Computed values

Al₀.₂₅Ga₀.₇₅N with Si₃N₄ films on its polar faces, mean line of the regular N atoms inside the amorphous Si3N4 in a stack | PBEsol on HSE06 geometries (remark: one small model of the interface) | standard deviation over atoms of the initial-state N 1s shift: 0.32 eV
GaN(11̄00)–Si₃N₄ interface structure, mean line of the regular N atoms inside the GaN in a stack | PBEsol on HSE06 geometries (remark: one small model of the interface) | standard deviation over atoms of the initial-state N 1s shift: 0.06 eV
amorphous HfO2 and amorphous SiO2 between TiN(001) electrodes with 1.7 more O per nm², mean line of the regular N atoms inside the electrode in a stack | PBEsol on r2SCAN geometries (remark: one small model of the interface) | standard deviation over atoms of the initial-state N 1s shift: 0.04 eV
TiN(001)/amorphous HfO₂/TiN(001) with an excess of 5.2 O atoms nm⁻², mean line of the regular N atoms inside the electrode in a stack | PBEsol on r2SCAN geometries (remark: one small model of the interface; the stack has a lower, rebuilt form) | standard deviation over atoms of the initial-state N 1s shift: 0.02 eV